DFT results

[r2SCAN+rVV10] monoclinic HfO2(001) after fluorination, with 7.6 F atoms/nm² in bridge sites, O atom (bonded to O) of intact adsorbed O3, θ = 0.95 nm⁻² (remark: one of several forms of this termination; the surface is metastable, as it has a lower form): bond length O-O = 1.25 Å, height above the adsorbate-free surface's top heavy atom = 1.1 Å